crystal  symmetry  functional  remark  enthalpy of formation [eV atom⁻¹]
TaNbN2  Pmm2, orthorhombic  PET-MAD-S 1.6 (machine-learned potential)  -  -1.37
Ba2AgCuBi2  P-6m2, hexagonal  r²SCAN  -  -0.72
Be3CdZn2Te6  P3m1, trigonal  r²SCAN  -  -0.45
Sc2TiN2  R-3m, rhombohedral  PET-MAD-S 1.6 (machine-learned potential)  -  -1.66
CuAuS4Cl2  C2  r2SCAN+rVV10  doubtful: it includes the strain energy of another functional's geometry  -0.31
Ba2Ag  I4/mmm, tetragonal  MACE-MPA-0 (machine-learned potential)  -  -0.17
TaPt2Ni  I4/mmm, tetragonal  HSE  doubtful: it includes the strain energy of another functional's geometry  -0.77
Ni2Cu3Al3  P-62m, hexagonal  SCAN+rVV10  doubtful: it includes the strain energy of another functional's geometry  -0.43
Ir4Co  R-3m, rhombohedral  PET-OMat-S (machine-learned potential)  -  0.02
RbKTe  P4/nmm, tetragonal  r²SCAN  -  -1.20
Ca2GaAl  Cmcm, orthorhombic  GGA-PBEsol  -  -0.37
CaTa2O6  C2/m  HSE  doubtful: it includes the strain energy of another functional's geometry  -3.09